* TiMnRu2 (Fm-3m): r2SCAN density 9.06 g/cm³, energy above competing phases 32 meV/atom, cohesive energy 5.58 eV/atom, states at Fermi level 0.70 per eV per atom
* PtGaAlO5 (Cc): r2SCAN density 7.73 g/cm³, energy above competing phases 26 meV/atom, cohesive energy 5.18 eV/atom